Computed values

compound; space group; measured; functional; formation enthalpy [eV per atom]
Ti5VC3; C2/m; -; r2SCAN meta-GGA; -0.69
orthorhombic K2ZnTiO4 (potassium zinc titanium oxide); No. 29; -; HSE06 hybrid DFT; -2.26
triclinic AuIn3O6 (gold indium oxide); No. 2; -; HSE06 hybrid DFT; -1.17
monoclinic BaSr5O6 (barium strontium oxide); No. 12; -; r2SCAN+rVV10; -2.99
LaZnGa; P63/mmc; -; r2SCAN meta-GGA; -0.60
CsCuZrS3; Cmcm; -; r2SCAN+rVV10; -1.52
hexagonal Th-Mg-Cd compound ThMgCd4; No. 191; -; r2SCAN meta-GGA; -0.18
zinc-blende CoO; -; CoO (Fm-3m): formation enthalpy = -237.9 kJ/mol, or -1.233 eV/atom; r2SCAN+U; -1.23
3R-AgInO2; -; -; r2SCANh; -1.24
monoclinic Sr2SiS4; No. 4; -; r2SCANh; -1.85
ZnGeO3 ilmenite; -; -; r2SCAN meta-GGA; -1.76
monoclinic B8O; No. 8; -; r2SCAN meta-GGA; -0.57